First-principles data

r2SCAN+U predicts that Ce5C2Cl9 [#2] has a m*_DOS (electrons) of 18 mₑ, a conduction-band effective DOS at 300 K of 2e+21 per cm³, an energy of the next same-spin conduction band above the lowest conduction band of 0.00 eV, a spin splitting between the conduction band edges of 0.02 eV, a hole eff. mass of 17 mₑ and a hole DOS effective mass of 11 mₑ.

r2SCAN+rVV10 predicts that C8H4B2S6 [P21/c] has a m*_DOS (electrons) of 4.3 mₑ, a conduction-band effective DOS at 300 K of 2.2e+20 per cm³, an energy of the next conduction band above the lowest one of 0.07 eV, a hole eff. mass of 3.4 mₑ, a hole DOS effective mass of 3.9 mₑ and an effective density of states in the valence band at 300 K of 1.9e+20 per cm³.